Simulation summary

Task: estimate the optB88-vdW on rev-vdW-DF2 geometries result for an ordered monolayer of the alkyne C14H26 (R-C≡CH → RCC* + ½ H2, R = dodecyl) on clean Co(0001) (5.44 molecules per square nanometre, with 2 in the computational cell) (remark: not checked against measurements; uncertain by about 0.2 μB).
Answer: FM slab spin moment difference, coated minus uncoated -1.7 μB per molecule